DFT results

## In5GaSb3As3 (Cm)
PBEsol+D3(BJ) results
remark: doubtful: it includes the strain energy of another functional's geometry
energy of mixing from In5GaAs6 and In5GaSb6 in the Cm structure: 14.07 meV/atom